First-principles data

[r2SCAN] Pd5AgS (space group No. 123), constrained to the Pd5AgSe lattice: mean distance to the nearest neighbour = 2.576 Å, mean distance from the S site to its 8 nearest neighbours = 2.474 Å
[r2SCAN] Mg3ZnO4 (space group No. 65), +3.6% (001) biaxial strain, out-of-plane dimension fixed: mean distance to the nearest neighbour = 2.142 Å, shortest distance from Mg to its first shell of neighbours = 2.127 Å, longest distance from Mg to its first shell of neighbours = 2.184 Å
[r2SCAN] IrPdGe4 (space group P4/mmm), on the lattice of IrNiGe4: mean distance to the nearest neighbour = 2.504 Å, mean distance from the Pd site to its 8 nearest neighbours = 2.514 Å
[r2SCAN] PbNb2GaSb2 (space group No. 115), constrained to the GeNb2GaSb2 lattice: mean distance to the nearest neighbour = 2.764 Å, mean distance from the Pb site to its 8 nearest neighbours = 2.740 Å
[r2SCAN] La4N2S3 (space group No. 15), +3% strain along [010], no Poisson relaxation: mean distance to the nearest neighbour = 2.560 Å, shortest distance from N to its first shell of neighbours = 2.343 Å, longest distance from N to its first shell of neighbours = 2.431 Å
[r2SCAN] BaAuSi (space group Pmma), on the lattice of SrAuSi: mean distance to the nearest neighbour = 2.685 Å, mean distance from the Ba site to its 14 nearest neighbours = 3.482 Å
[r2SCAN] Sr2Zn2GeSn (space group No. 187), constrained to the Ba2Zn2GeSn lattice: mean distance to the nearest neighbour = 2.934 Å, mean distance from the Sr site to its 12 nearest neighbours = 3.617 Å
[HSE06] CaFeOS (space group No. 4), +2.4% (100) biaxial strain, out-of-plane dimension fixed: mean distance to the nearest neighbour = 2.168 Å, shortest distance from Ca to its first shell of neighbours = 2.332 Å, longest distance from Ca to its first shell of neighbours = 2.342 Å
[HSE06] Pb4CdS3Se2 (space group I4mm), +2.25% biaxial strain in the (110) plane, other dimensions held: mean distance to the nearest neighbour = 2.782 Å, shortest distance from Se to its first shell of neighbours = 2.779 Å, longest distance from Se to its first shell of neighbours = 3.502 Å
[r2SCAN] Ti2MoC (space group No. 12), constrained to the Ti2NbC lattice: mean distance to the nearest neighbour = 2.295 Å, mean distance from the Mo site to its 10 nearest neighbours = 2.948 Å
[r2SCAN] Sc4P3Se (space group Pm-3m), on the lattice of Sc4As3Se: mean distance to the nearest neighbour = 2.737 Å, mean distance from the P site to its 6 nearest neighbours = 2.737 Å
[r2SCAN] SrRu2O6 (space group No. 162), +2.25% shear, axes [1-100] and [0001]: mean distance to the nearest neighbour = 1.991 Å, shortest distance from Sr to its first shell of neighbours = 2.502 Å, longest distance from Sr to its first shell of neighbours = 2.570 Å
[r2SCAN] α-lead dioxide, +1% strain along [100], no Poisson relaxation: mean distance to the nearest neighbour = 2.144 Å, shortest distance from O to its first shell of neighbours = 2.144 Å, longest distance from O to its first shell of neighbours = 2.243 Å
[PBEsol] GaAlNAs (space group No. 160), +1.2% shear, axes [0001] and [11-20]: mean distance to the nearest neighbour = 2.083 Å, shortest distance from Ga to its first shell of neighbours = 1.973 Å, longest distance from Ga to its first shell of neighbours = 1.973 Å
[PBEsol] CdTi2Mo (space group No. 123), constrained to the MgTi2Mo lattice: mean distance to the nearest neighbour = 2.755 Å, mean distance from the Cd site to its 14 nearest neighbours = 3.097 Å
[r2SCAN] Sn2GeSi (space group No. 25), +1.5% (001) biaxial strain, out-of-plane dimension fixed: mean distance to the nearest neighbour = 2.587 Å, shortest distance from Sn to its first shell of neighbours = 2.635 Å, longest distance from Sn to its first shell of neighbours = 2.797 Å